{"compound": "rhodochrosite (MnCO3)", "space_group": "R-3c", "expt.": "a = 4.768, c = 15.635 Å (rhodochrosite, single crystal, X-ray diffraction), density 3.7 g/cm³ (rhombohedral, single crystal)", "method": "r2SCAN meta-GGA", "lattice constant a [Å]": 4.775, "lattice constant c [Å]": 15.51, "density [g/cm³]": 3.739, "mean distance to the nearest neighbour [Å]": 1.470, "shortest distance from O to its first shell of neighbours [Å]": 1.292, "longest distance from O to its first shell of neighbours [Å]": 1.292}
{"compound": "Ni3Cu3Sn2", "space_group": "Pm", "method": "revTPSS", "density of states within about 0.2 eV of the Fermi level [states/eV per atom]": 0.510}